Compound & Symmetry & System & Functional & Remark & Electron affinity [eV] & lab value \\
\hline
2H-GaSb & - & (11-20) face, 12.9 Å thin film & DFT (LDA) & - & 4.18 & GaSb (zinc blende, F-43m): electron affinity 4.06 eV \\
hexagonal InS & #194 & sheet, 3-layer slab & HSEsol & - & 4.55 & - \\
monoclinic HfZrO4 & #7 & (010) face, 10.1 Å thin film & DFT (PBEsol) & - & 3.67 & - \\
AlIn5TeSe3S2 & - & sheet & DFT (PBEsol) & doubtful & 4.31 & - \\
layered hexagonal AlN & #194 & (11-20) face, 9.9 Å thin film & RPBE & - & 2.43 & AlN (wurtzite, P63mc): electron affinity 1.9 eV (298 K) \\
trigonal CuAlNCl & #156 & (11-20) face, 9.7 Å thin film & DFT (PBE) & - & 3.79 & - \\
hexagonal InGaAlAs3 & #186 & (10-10) face, 7.1 Å thin film & DFT (r2SCAN) & - & 3.87 & - \\
orthorhombic SrCa2F6 & #71 & (110) face, 9.8 Å thin film & DFT (PBE) & - & 1.41 & - \\